Within HSE06 ΔSCF on r2SCAN+rVV10 geometries, a surface Ge atom (bonded to 3 Ge, and to Cl of the adsorbate; 0.6 Å below the adsorbate-free surface's top heavy atom) beside intact adsorbed HfCl4 on clean (100) surface of germanium with p(2×2) ordering of buckled dimers (at a coverage of 0.78/nm²) (remark: its lab check passed, but had no case like this; a 3p hole stands in for the 3d one) is found to have a binding energy Eb of the germanium 3d5/2 level with respect to the vacuum level of the surface without adsorbates (calibrated to one measured line) of 34.35 eV and a Ge 3d5/2 BE shift from the substrate signal of 0.53 eV.